r2SCAN meta-GGA gives an O atom (bonded to 1 In, 1 Ga and 1 Zn; 1.74 Å from the defect) at interstitial H (charge +1; as a hydroxyl; nearest metals Ga at 2.4 Å, Zn at 2.5 Å, In at 2.7 Å, Ga at 2.8 Å and In at 3.1 Å) in am-InGaZnO<sub>4</sub> (remark: not checked against measurements; a learned potential made the glass; without the cell's charged background, about 0.2 eV higher per unit of positive charge; with the core hole its sign may differ) an initial-state contribution to the O 1s binding energy shift from the average over O atoms in the defect-free film of 0.15 eV and an O 1s binding energy shift without final-state effects, relative to the same atom in the absence of the defect of 0.37 eV.